{"formula": "Ga₃NPAs", "sg": "#156", "case": "selenium replacing phosphorus (Se_P), 1 in 4", "xc": "PBE+D3(BJ)", "density of states within about 0.4 eV of the Fermi level [states/eV per atom]": 0.083}
{"formula": "Zr₄Hf₃N₇", "sg": "#2", "xc": "r²SCAN", "density of states within about 0.4 eV of the Fermi level [states/eV per atom]": 0.311}
{"formula": "Ti₂Hf₂CN", "sg": "#6", "xc": "GGA-PBEsol", "density of states within about 0.4 eV of the Fermi level [states/eV per atom]": 0.561}
{"formula": "AlCoNbTa", "sg": "#216", "case": "tungsten replacing niobium (W_Nb), 1 in 8", "xc": "LAK", "density of states within about 0.4 eV of the Fermi level [states/eV per atom]": 0.633, "spin polarisation near the Fermi level [%]": -25.32, "net spin moment of the cell [μB]": 23.32, "largest spin moment on one atom [μB]": 1.581}
{"formula": "IrTiZr₂Hf₄Si₈", "sg": "#6", "xc": "r2SCAN+SOC", "density of states within about 0.4 eV of the Fermi level [states/eV per atom]": 0.380}
{"formula": "NbO", "sg": "Pm-3m", "case": "neutral Nb vacancy, 24-atom cell", "xc": "GGA-PBE", "remark": "doubtful: the average over energy may be far from the value at the Fermi level itself, and can even change the other way", "density of states within about 0.4 eV of the Fermi level [states/eV per atom]": 0.362}
{"formula": "pyrite-type PtBi2", "sg": "Pa-3", "xc": "optB88-vdW", "density of states within about 0.4 eV of the Fermi level [states/eV per atom]": 0.385}
{"formula": "Nb₄Ta₂HfN₇", "sg": "#12", "case": "lead replacing tantalum (Pb_Ta), 1 in 6", "xc": "GGA-PBE", "density of states within about 0.4 eV of the Fermi level [states/eV per atom]": 0.331}